{"formula": "low-cristobalite SiO2(101) (single-silanol coverage: 4.9 nm⁻²)", "case": "band of the wag of NH2 bonded to Mo (mixed with the Mo-N stretch of NH2 bonded to Mo; one mode per cell) at the reacting site after the step O-MoCl4* + NH3 → O-MoCl3(NH2)* + HCl (earlier: MoCl5 binds at O-H and loses Cl as HCl), 1.6 nm² cell", "xc": "r2SCAN+rVV10", "remark": "such values missed their lab check in r2SCAN+rVV10; the product may have lower forms; less sure, as it couples to atoms that were held", "harmonic normal-mode frequency [cm-1]": 717}
{"formula": "diamond cubic Si", "sg": "Fd-3m", "case": "C on Si's site next to interstitial Cl, charge +1, C1 symmetry, local vibrational mode: the 2nd highest of 3, mainly a stretch of Si-C", "xc": "PBEsol at r2SCAN's lattice", "ω_harm (64-site cell, 1 k-point) [cm-1]": 607}
{"formula": "β-Si3N4(0001) with 6.0 NH2/nm² and 6.0 NH/nm²", "case": "band of the rock of CH3 bonded to N (mixed with the Hf-N stretch of N bonded to two C and Hf; the 4th highest in wavenumber of 4 such; one mode per cell) at the reacting site after the step N-H* + HfCp(NMe2)3 → N-Hf(C5H5)(NMe2)2* + HNMe2, 1.5 nm² cell", "xc": "rev-vdW-DF2", "remark": "such values missed their lab check in r2SCAN+rVV10; the product may have lower forms; less sure, as it couples to atoms that were held", "harmonic normal-mode frequency [cm-1]": 527}